First-principles data

Crystal & Symmetry & Functional & Remark & InBr–InCl mixing energy (Cmcm endmembers as reference) [meV atom⁻¹] \\
\hline
In4Br3Cl & Cm & revTPSS & doubtful: it includes the strain energy of another functional's geometry & 4.088 \\